DFT results

the dissociation of adsorbed Ti(CH3NCH2) into adsorbed Ti and adsorbed CH3NCH2 on the mixed N/Ti-terminated TiN(100) surface was studied in rev-vdW-DF2, where its Ti–N distance in the transition state, breaking bond equals 3.15 Å, its magnitude of the imaginary vibrational wavenumber at the saddle point, slab kept rigid equals 99 1/cm, its net Bader charge on the adsorbate in the activated complex equals -0.24 e and its ZPE(TS) − ZPE(reactant state) equals -0.08 eV.